DFT results

Q: What does RPBE//r2SCAN+rVV10 give for the reaction O-H* + Ti(OiPr)4 → O-Ti(OiPr)3* + iPrOH (first ligand exchange) on hydroxylated bixbyite In$_{2}$O$_{3}$(111) with 3.4×10¹⁴ cm⁻² bridging OH groups (1.78 nm² slab cell) (remark: not checked against measurements; a more strongly bound state lies off this path)?
A: The pre-reaction adsorption energy, negative when bound is 0.81 eV.

Task: estimate the HSE06-D3(BJ)//r2SCAN+rVV10 result for the reaction CH3(g) + H* → CH4(g) (abstraction by a radical) at a surface Si atom on hydrogen-terminated Si(001)-2×1 surface (periodic cell with a 2.36 nm² cross section) (remark: not checked against measurements).
Answer: reactant E$_{ad}$ (negative for exothermic adsorption) -0.16 eV, E(separated products) − E(separated reactants) -1.30 eV, relative energy of the adsorbed product state before desorption (separated reactants = 0) -1.47 eV and desorption energy E$_{des}$ of the gaseous product 0.17 eV

Q: What does RPBE//r2SCAN+rVV10 give for the ligand transfer F* + HBr → Br* + HF, which hands Br to a top Zr atom (originally bonded to 6 F) on beta-ZrF$_{4}$ (100) (lateral cell area of 1.54 nm²) (remark: not checked against measurements)?
A: The binding energy of the reactant on the surface before reaction (negative if bound) is 0.25 eV, the E$_{rxn}$, isolated reactants to isolated products is 0.42 eV, the reaction energy with products still adsorbed, relative to the separated reactants is 0.46 eV and the desorption energy (E$_{des}$) of the gas-phase product is -0.03 eV.

Task: estimate the HSE06-D3(BJ)//r2SCAN+rVV10 with a ωB97M-V cluster correction result for the etch step (*O)2SiF2 + SF4(g) → (*O)SiF3 + *OSF3 (SF4 breaking the Si-O back bond; once the site has reacted with 1 HF) on noncrystalline SiO$_{2}$ surface with 4.1 OH per 100 Å² (attack on the 1.61 Å bond of the Si with pre-reaction bonds to F (1.57, 1.58 Å) and O (1.59, 1.61 Å), in a cell of 1.45 nm²) (remark: not checked against measurements; one patch of a glass that a learned potential made; one site of one small amorphous model; the surface is metastable, as it has a lower form).
Answer: initial-state adsorption energy E$_{ad}$ (negative for binding) -0.57 eV and ΔE (separated reactants → product) -0.28 eV

Task: estimate the ωB97M-V//r2SCAN+rVV10 result for the reaction O-W(NtBu)2(NMe2)* + H2O → O-W(NtBu)2(OH)* + HNMe2 (co-reactant's ligand exchange; following O-H* + W(NtBu)2(NMe2)2 → O-W(NtBu)2(NMe2)* + HNMe2; the grafted W is bonded to two O of the surface) on monoclinic HfO$_{2}$($\bar{1}$11) with hydroxyl coverages of 2.3 OH/nm² (terminal) and 2.3 OH/nm² (bridging) (1.31 nm² slab cell) (remark: not checked against measurements).
Answer: pre-reaction adsorption energy, negative when bound -1.31 eV, energy of reaction between isolated reactants and isolated products -0.25 eV, E(separated products, best site found) − E(separated reactants) -0.49 eV, energy change from separated reactants to products still adsorbed on the surface -1.03 eV and E$_{des}$ of the gaseous product 0.78 eV

Task: estimate the rev-vdW-DF2//r2SCAN+rVV10 result for the ligand transfer F* + SiHCl3 → Cl* + SiHFCl2, which hands Cl to a top Zn atom (originally bonded to 4 F and 1 O) on fluorinated wurtzite ZnO(10-10), with 11.9 F per nm² (1.34 nm² cell) (remark: not checked against measurements; the surface is metastable, as it has a lower form).
Answer: binding energy of the reactant on the surface before reaction (negative if bound) -0.39 eV

Q: What does HSE06-D3(BJ)//r2SCAN+rVV10 give for the etch step (*Ge)(*Si)(*SiH)GeH + HCl(g) → (*Si)(*SiH)GeHCl + *GeH (HCl breaking the Ge-Ge back bond) on Si$_{0.5}$Ge$_{0.5}$(100)-(2×1):H (one H per dimer atom) (Ge with H at 1.54 Å, Si at 2.40 and 2.46 Å and Ge at 2.44 Å in the initial state, 2.44 Å bond ruptured, 1.22 nm² per cell) (remark: not checked against measurements; one random arrangement of the alloy)?
A: The initial-state adsorption energy E$_{ad}$ (negative for binding) is -0.25 eV and the ΔE (separated reactants → product) is 0.27 eV.

Task: estimate the HSE06-D3(BJ)//r2SCAN+rVV10 result for the etch step (*Ge)SiI3 + H2O(g) → *GeH + SiI3(OH)(g) (H2O breaking the last Si-Ge back bond) on Ge(111):H (1 H per top Ge) (periodic slab with a lateral area of 1.25 nm²) (remark: not checked against measurements).
Answer: initial-state adsorption energy E$_{ad}$ (negative for binding) -0.22 eV, E(separated products) − E(separated reactants) 0.27 eV, relative energy of the adsorbed product state (separated reactants = 0) -0.35 eV and desorption energy of the gas-phase product 0.62 eV